SrLuSb [I4/mmm]; GGA-PBEsol; bulk modulus B 45 GPa
AlAuHf [No. 216]; GGA-PBEsol; average electron effective mass 0.31 m_e